{"formula": "bixbyite In2O3", "sg": "Ia-3", "case": "interstitial Ti", "xc": "DD-RSH-CAM", "remark": "a lower state may be missing; less sure for a partly filled d or f shell; the host's gap may be too wide; this method missed its lab check", "(+4/+3) thermodynamic transition level above the valence band edge [eV]": 2.72, "(+4/+3) thermodynamic transition level below the conduction band edge [eV]": 0.96}
{"formula": "V_S in free-standing monolayer 1T-PtS2", "xc": "dielectric-dependent range-separated hybrid r2SCAN", "remark": "such values missed their lab check", "(+1/0) thermodynamic transition level above the valence band edge [eV]": 0.74, "(+1/0) thermodynamic transition level below the conduction band edge [eV]": 2.42, "(+1/0) transition level referenced to vacuum [eV]": -6.52, "(0/-1) thermodynamic transition level above the valence band edge [eV]": 2.35, "(0/-1) thermodynamic transition level below the conduction band edge [eV]": 0.81, "(0/-1) transition level referenced to vacuum [eV]": -4.91}
{"formula": "Cl_N in free-standing monolayer β-ZrNCl", "xc": "hybrid DFT (HSE06)", "remark": "depends on the cell's size; the same atoms are lower as another defect; such values missed their lab check", "(+1/0) thermodynamic transition level above the valence band edge [eV]": 2.39, "(+1/0) thermodynamic transition level below the conduction band edge [eV]": 0.50, "(+1/0) transition level referenced to vacuum [eV]": -5.04}
{"formula": "t-zirconium dioxide", "case": "Cl replacing O (ClO)", "xc": "r2SCAN with HSE06 band edges", "remark": "the host's gap may be too narrow; the carriers probably lie mostly on the host's atoms; this method missed its lab check", "(+1/-1) thermodynamic transition level above the valence band edge [eV]": 5.14, "(+1/-1) thermodynamic transition level below the conduction band edge [eV]": 0.57}
{"formula": "Fe_W in free-standing monolayer 2H-WS2", "xc": "hybrid DFT (HSE06)", "remark": "a charge is only barely stable; such values missed their lab check", "(+1/0) thermodynamic transition level above the valence band edge [eV]": 0.02, "(+1/0) thermodynamic transition level below the conduction band edge [eV]": 2.34, "(+1/0) transition level referenced to vacuum [eV]": -6.09}
{"formula": "magnesium aluminate spinel", "case": "Li replacing Mg (LiMg)", "xc": "hybrid DFT (HSE06)", "remark": "a lower state may be missing; the host's gap may be too narrow; not checked against measurements", "(0/-1) thermodynamic transition level above the valence band edge [eV]": 0.95, "(0/-1) thermodynamic transition level below the conduction band edge [eV]": 6.23}
{"formula": "diamond cubic silicon", "case": "K at an interstitial site (K_i)", "xc": "DD-RSH-CAM + a hydrogenic model with r2SCAN's band mass", "remark": "a lower state may be missing; this method missed its lab check", "(+1/0) thermodynamic transition level above the valence band edge [eV]": 1.06, "(+1/0) thermodynamic transition level below the conduction band edge [eV]": 0.03, "measured": "Si (Fd-3m): defect level below the conduction band 0.073 eV (for K, donor, interstitial, ion-implanted, annealed 620 C), defect level below the conduction band 0.04 eV (for K, donor, interstitial, implanted, annealed 720 C)"}
{"formula": "HfSiO4", "sg": "I41/amd", "case": "vacancy of O, net spin 0 μB at charge 0 and 1 μB at charge -1", "xc": "HISS", "remark": "one charge is never the lowest (negative U); this method missed its lab check", "(0/-1) thermodynamic transition level above the valence band edge [eV]": 7.19, "(0/-1) thermodynamic transition level below the conduction band edge [eV]": 1.02}
{"formula": "anatase TiO2", "sg": "I41/amd", "case": "Ca on Ti's site", "xc": "hybrid DFT (HSE06)", "remark": "the host's gap is unsure", "(+2/0) thermodynamic transition level above the valence band edge [eV]": 1.12, "(+2/0) thermodynamic transition level below the conduction band edge [eV]": 2.56, "(0/-2) thermodynamic transition level above the valence band edge [eV]": 1.15, "(0/-2) thermodynamic transition level below the conduction band edge [eV]": 2.53}
{"formula": "zinc-blende CdS", "sg": "F-43m", "case": "La on Cd's site", "xc": "r2SCAN with HSE06 band edges + a hydrogenic model with r2SCAN's band mass", "remark": "less sure for a partly filled d or f shell; this method missed its lab check", "(+1/0) thermodynamic transition level above the valence band edge [eV]": 2.08, "(+1/0) thermodynamic transition level below the conduction band edge [eV]": 0.03}
{"formula": "Ge substitutional at the Se site of freestanding single-layer InSe", "xc": "hybrid DFT (HSE06)", "remark": "such values missed their lab check", "(+2/+1) thermodynamic transition level above the valence band edge [eV]": -0.03, "(+2/+1) thermodynamic transition level below the conduction band edge [eV]": 2.29, "(+2/+1) transition level referenced to vacuum [eV]": -6.46, "(+1/0) thermodynamic transition level above the valence band edge [eV]": 0.34, "(+1/0) thermodynamic transition level below the conduction band edge [eV]": 1.93, "(+1/0) transition level referenced to vacuum [eV]": -6.09}
{"formula": "zinc-blende SiGe", "case": "complex formed by Ga replacing Si and a vacancy on the Si sublattice (GaSi–VSi), ordered compound, not a random alloy, M_tot(q = -2) = 1 μB, M_tot(q = -3) = 0 μB", "xc": "HISS", "remark": "the same atoms are lower as another defect; the pair isn't bound at some charges; this method missed its lab check", "(-2/-3) thermodynamic transition level above the valence band edge [eV]": 1.27, "(-2/-3) thermodynamic transition level below the conduction band edge [eV]": 0.08}
{"formula": "substitutional N at the O site in a-InGaZnO with In:Ga:Zn = 2:2:1", "case": "O site, original bond lengths 1.83 Å (Ga), 1.99 Å (Zn), 2.18 Å (In)", "xc": "hybrid DFT (HSE06)", "remark": "a learned potential made the glass; not checked against measurements, and a related check on crystals missed; one site in one model", "(+1/-1) thermodynamic transition level above the valence band edge [eV]": 1.62}
{"formula": "rutile magnesium fluoride", "case": "H at an interstitial site (H_i)", "xc": "r2SCAN with HSE06 band edges", "remark": "the host's gap may be too narrow", "(+1/-1) thermodynamic transition level above the valence band edge [eV]": 6.68, "(+1/-1) thermodynamic transition level below the conduction band edge [eV]": 2.79}
{"formula": "2H-tungsten diselenide", "sg": "P6_3/mmc, no. 194", "case": "Ca replacing W (CaW)", "xc": "DD-RSH-CAM", "(0/-1) thermodynamic transition level above the valence band edge [eV]": 0.27, "(0/-1) thermodynamic transition level below the conduction band edge [eV]": 1.24, "(-1/-2) thermodynamic transition level above the valence band edge [eV]": 1.08, "(-1/-2) thermodynamic transition level below the conduction band edge [eV]": 0.43}
{"formula": "monoclinic HfO2", "sg": "P21/c", "case": "Au on Hf's site, net spin 1 μB at charge 0 and 0 μB at charge -1", "xc": "HISS", "remark": "one charge is never the lowest (negative U); this method missed its lab check", "(0/-1) thermodynamic transition level above the valence band edge [eV]": 1.69, "(0/-1) thermodynamic transition level below the conduction band edge [eV]": 4.88}
{"formula": "MoSi2N4 (monolayer, freestanding) with O in place of one inner N atom", "xc": "hybrid DFT (HSE06)", "remark": "depends on the cell's size; the carrier is lower when delocalised; such values missed their lab check", "(0/-1) thermodynamic transition level above the valence band edge [eV]": 2.69, "(0/-1) thermodynamic transition level below the conduction band edge [eV]": -0.41, "(0/-1) transition level referenced to vacuum [eV]": -3.10}
{"formula": "Cl_Se in free-standing monolayer 1T-HfSe2", "xc": "r2SCAN+rVV10", "remark": "a shallow level, mostly set by the cell's size; depends on the cell's size; such values missed their lab check", "(+1/0) thermodynamic transition level above the valence band edge [eV]": 0.76, "(+1/0) thermodynamic transition level below the conduction band edge [eV]": 0.19, "(+1/0) transition level referenced to vacuum [eV]": -5.14}
{"formula": "zinc-blende InP", "sg": "F-43m", "case": "Ga on P's site, net spin 2 μB at charge +2 and 3 μB at charge +1", "xc": "hybrid DFT (HSE06)", "remark": "one charge is never the lowest (negative U); the same atoms are lower as another defect; the spin is unsure", "(+2/+1) thermodynamic transition level above the valence band edge [eV]": 0.05, "(+2/+1) thermodynamic transition level below the conduction band edge [eV]": 1.30}
{"formula": "Pd_Se in free-standing monolayer 2H-MoSe2", "xc": "hybrid DFT (HSE06)", "remark": "such values missed their lab check", "(0/-1) thermodynamic transition level above the valence band edge [eV]": 1.79, "(0/-1) thermodynamic transition level below the conduction band edge [eV]": 0.19, "(0/-1) transition level referenced to vacuum [eV]": -3.94}
{"formula": "Ge4Se3S", "sg": "P-1, no. 2", "case": "Cu replacing Ge (CuGe), ordered alloy, 2i site coordinated by 1 S and 2 Se, mean distance 2.53 Å", "xc": "r2SCAN+rVV10 with HSE06 band edges", "remark": "less sure for a partly filled d or f shell; a charge may not be stable; this method missed its lab check", "(-1/-3) thermodynamic transition level above the valence band edge [eV]": 1.41, "(-1/-3) thermodynamic transition level below the conduction band edge [eV]": 0.05}
{"formula": "zinc-blende boron phosphide", "case": "Ta replacing B (TaB)", "xc": "G0W0 from r2SCAN + r2SCAN relaxation energies", "remark": "spin-orbit coupling matters here, and is left out; less sure for a partly filled d or f shell; a charge may not be stable; not converged with the cell's size; not checked against measurements", "(+2/+1) thermodynamic transition level above the valence band edge [eV]": 0.67}
{"formula": "Pb on Sn's site in free-standing monolayer 1T-SnS2", "xc": "dielectric-dependent range-separated hybrid r2SCAN", "remark": "such values missed their lab check", "(0/-1) thermodynamic transition level above the valence band edge [eV]": 2.62, "(0/-1) thermodynamic transition level below the conduction band edge [eV]": 0.97, "(0/-1) transition level referenced to vacuum [eV]": -5.41, "(-1/-2) thermodynamic transition level above the valence band edge [eV]": 3.24, "(-1/-2) thermodynamic transition level below the conduction band edge [eV]": 0.35, "(-1/-2) transition level referenced to vacuum [eV]": -4.79}
{"formula": "cubic zinc telluride", "case": "Ta at an interstitial site (Ta_i)", "xc": "hybrid DFT (HSE06)", "remark": "a lower state may be missing; spin-orbit coupling matters here, and is left out; less sure for a partly filled d or f shell; this method missed its lab check", "(+2/+1) thermodynamic transition level above the valence band edge [eV]": 1.36, "(+2/+1) thermodynamic transition level below the conduction band edge [eV]": 0.97, "(+1/0) thermodynamic transition level above the valence band edge [eV]": 1.89, "(+1/0) thermodynamic transition level below the conduction band edge [eV]": 0.44}